1. SnZnF4 (P1): DFT-r2SCAN elastic modulus c24 -1.9 GPa, elastic modulus c25 1.8 GPa, elastic modulus c26 0.1 GPa, elastic modulus c34 3.7 GPa, elastic modulus c35 1.1 GPa, elastic modulus c36 0.1 GPa